[r²SCAN] orthorhombic lanthanum tungsten nitride [Pna2₁, no. 33]: volume = 13.0 Å³/atom
[r²SCAN+rVV10] tetragonal CsNi₂Te₂ [I4/mmm, no. 139] (remark: the magnetic order is undecided): largest atomic moment = 0.69 μB, magnetisation = 0.14 T, size of the spin polarisation at Fermi level = 17 %, lead of parallel spins over the best other order = 0.0 meV per magnetic atom
[GGA-PBEsol] cubic SrIn₃ [Pm-3m, no. 221], wavelength: 532, thickness: 10: chroma C* = 4, share of sunlight that a flat surface absorbs = 18 %, transmittance of daylight through a film 10 nm thick = 28 %, width of the hyperbolic range of photon energy = 0.00 eV, contrast of the reflectance between polarisations at 532 nm = 0 points
[r²SCAN] KY2PS2 [P-3m1]: formation energy = -2.08 eV/atom